With r²SCAN+rVV10, we obtain for a shorted capacitor of polar (Pca21) Hf0.5Zr0.5O2 (001) between Mo(110) electrodes (8 cation planes thick, ordered alloy, bcc Mo strained to fit the film, abrupt single-domain model, polarization counted from cubic fluorite, polarized from bottom to top, with one added O atom between cation planes 4 and 5 from the bottom, one per 79 Å², neutral cell, planes counted from the interface that the polarization points away from) (remark: not checked against measurements) a density of states at the Fermi level in cation plane 7 of 0.0084 per eV per cation and a density of states at the Fermi level in cation plane 8 of 0.16 per eV per cation.